1. HfSiO4 (space group I41/amd), B on Si's site, charge -1, D2d symmetry, local vibrational mode: the 2nd highest of 3, 2-fold degenerate, in a phonon gap: HSE06 at r2SCAN's lattice (remark: its lab check passed, but had no case like this) harmonic frequency ω 806 cm⁻¹
2. (2×1)-reconstructed Si(100) surface with each dimer atom capped by a single H, band of the antisymmetric C-H stretch of CH3 bonded to C (6 modes per cell) at the reacting site after the step Si-H* + Hf(NEtMe)4 → Si-Hf(NEtMe)3* + HNEtMe, 1.2 nm² cell: r2SCAN+rVV10 (remark: the product may have lower forms) intensity-weighted mean harmonic frequency 3089 cm⁻¹, fundamental frequency in the Morse oscillator model 2960 cm⁻¹, harmonic frequency ω of the deuterated analog (D for H) 2288 cm⁻¹
3. hydroxyl-terminated monoclinic HfO2(-111) with 2.3 terminal and 2.3 bridged OH per nm², band of the bend of OH bonded to two Hf (the higher in wavenumber of 2 such; one mode per cell) at the reacting site before the step Mo(CO)6 → Mo(CO)5* + CO, 1.3 nm² cell: GGA-PBEsol (remark: such values missed their lab check in r2SCAN+rVV10) harmonic frequency ω 1147 cm⁻¹
4. (0001)-oriented β-Si3N4 with 6.0 NH2 and 6.0 NH surface species per nm², band of the rock of CH3 bonded to Si (mixed with the antisymmetric Si-C stretch of CH3 bonded to Si; the 4th highest in wavenumber of 4 such; one mode per cell) at the reacting site after the step N-H* + SiMe3(NMe2) → N-SiMe2(NMe2)* + CH4, 1.5 nm² cell: rev-vdW-DF2 (remark: such values missed their lab check in r2SCAN+rVV10; the product may have lower forms) harmonic frequency ω 660 cm⁻¹
5. clean Si0.25Ge0.75(001)-2×1, band of the antisymmetric Si-H stretch of SiH2 bonded to two Si (one mode per cell) at the reacting site after the step Si2H6(g) → Si2H5* + H* (at the two atoms of one dimer (bare Si and bare Si)), 2.5 nm² cell: r2SCAN+rVV10 (remark: the product may have lower forms) harmonic frequency ω 2190 cm⁻¹, fundamental frequency in the Morse oscillator model 2113 cm⁻¹, harmonic frequency ω of the deuterated analog (D for H) 1583 cm⁻¹
6. clean (0001) surface of ruthenium, band of the up-and-down vibration of H bonded to three Ru (mixed with the in-plane vibration of H bonded to three Ru; one mode per cell) at the reacting site before the step Me* + H* → CH4 (earlier: CH4 dissociates at a bond to H), 1.0 nm² cell: GGA-PBEsol (remark: such values missed their lab check in r2SCAN+rVV10) harmonic frequency ω 1154 cm⁻¹
7. alpha-quartz SiO2 (space group P3221), B on Si's site next to interstitial Na, charge 0, C1 symmetry, local vibrational mode: the 2nd highest of 3, in a phonon gap: RPBE at r2SCAN's lattice (remark: its lab check passed, but had no case like this) harmonic frequency ω 936 cm⁻¹
8. bare Ge(001)-2×1, band of the wag of SiH2 bonded to Ge and Si (mixed with the twist of SiH2 bonded to Ge and Si; one mode per cell) at the reacting site after the step Si2H6(g) → Si2H5* + H* (at neighbouring atoms of two dimers in one row (bare Ge and bare Ge)), 2.6 nm² cell: r2SCAN+rVV10 (remark: the product may have lower forms) harmonic frequency ω 667 cm⁻¹, harmonic frequency ω of the deuterated analog (D for H) 512 cm⁻¹
9. monoclinic Ga2O3, H–O defect pair (H_i–O_i), charge +1, at a 3-fold site of O, C1 symmetry, local vibrational mode: the 2nd highest of 4, a bend or wag of H across its bond to O: HSE06 at r2SCAN's lattice harmonic frequency calculated in the 80-atom host supercell with one k-point 1292 cm⁻¹
10. H-covered In0.5Ga0.5P(001)-2×2, band of the rock of PH2 bonded to P (one mode per cell) at the reacting site after the step PH3(g) + H* → PH2* + H2(g) (at a surface P atom; with one H on each dimer), 1.3 nm² cell: GGA-PBEsol (remark: the product may have lower forms) harmonic frequency ω 708 cm⁻¹
11. gaseous IrCl(OH)⁻, triplet, anion of: chloro(hydroxo)iridium: ωB97X-D3(BJ) harmonic frequency ω_1 (of 6 modes, lowest first) 114 cm⁻¹, harmonic frequency ω_2 (of 6 modes, lowest first) 127 cm⁻¹, harmonic frequency ω_3 (of 6 modes, lowest first) 330 cm⁻¹, harmonic frequency ω_4 (of 6 modes, lowest first) 570 cm⁻¹, harmonic frequency ω_5 (of 6 modes, lowest first) 729 cm⁻¹, harmonic frequency ω_6 (of 6 modes, lowest first) 3832 cm⁻¹
12. gaseous HfOF⁺, singlet, cation of: fluorooxohafnium: ωB97X-D3(BJ) harmonic frequency ω_1 (of 3 modes, lowest first) 244 cm⁻¹, harmonic frequency ω_2 (of 3 modes, lowest first) 705 cm⁻¹, harmonic frequency ω_3 (of 3 modes, lowest first) 1040 cm⁻¹
13. hydroxylated α-Al2O3(0001), with 15.3 bridging OH per nm², band of the O-H stretch of hydrogen-bonded OH bonded to two Al and Hf (2 modes per cell) at the reacting site after the step O-H* + HfI4 → O-HfI3* + HI, 1.4 nm² cell: r2SCAN+rVV10 (remark: such values missed their lab check in r2SCAN+rVV10; the product may have lower forms) intensity-weighted mean harmonic frequency 3371 cm⁻¹, harmonic frequency ω of the deuterated analog (D for H) 2455 cm⁻¹
14. gaseous WOCl2⁺, doublet, cation of: dichlorooxotungsten: ωB97X-D3(BJ) harmonic frequency ω_1 (of 6 modes, lowest first) 79 cm⁻¹, harmonic frequency ω_2 (of 6 modes, lowest first) 137 cm⁻¹, harmonic frequency ω_3 (of 6 modes, lowest first) 251 cm⁻¹, harmonic frequency ω_4 (of 6 modes, lowest first) 477 cm⁻¹, harmonic frequency ω_5 (of 6 modes, lowest first) 505 cm⁻¹, harmonic frequency ω_6 (of 6 modes, lowest first) 1141 cm⁻¹
15. gaseous RhI2⁺, triplet, rearranged, cation of: rhodium diiodide: ωB97X-D3(BJ) harmonic frequency ω_1 (of 3 modes, lowest first) 120 cm⁻¹, harmonic frequency ω_2 (of 3 modes, lowest first) 134 cm⁻¹, harmonic frequency ω_3 (of 3 modes, lowest first) 241 cm⁻¹
16. gaseous BHBr, name: bromohydridoboron: ωB97X-D3(BJ) harmonic frequency ω_1 (of 3 modes, lowest first) 734 cm⁻¹, harmonic frequency ω_2 (of 3 modes, lowest first) 847 cm⁻¹, harmonic frequency ω_3 (of 3 modes, lowest first) 2660 cm⁻¹